DFT results

r2SCAN+rVV10 gives one HF molecule in GeS2 glass (at one cell's lowest site, centred 3.04 Å from the nearest atom of the undisturbed glass, closest contacts H to S 2.14 Å and F to S 3.04 Å, at rest) (remark: a learned potential made the glass) a highest harmonic frequency of the guest (host atoms fixed) of 3490 cm-1, a 2nd largest harmonic wavenumber of the guest species with the host immobilized of 590 cm-1, a 3rd highest harmonic vibrational wavenumber of the guest in the rigid glass of 480 cm-1, a 4th largest harmonic wavenumber of the guest species with the host immobilized of 150 cm-1, a 5th largest harmonic wavenumber of the guest species with the host immobilized of 100 cm-1 and a 6th largest harmonic wavenumber of the guest species with the host immobilized of 80 cm-1.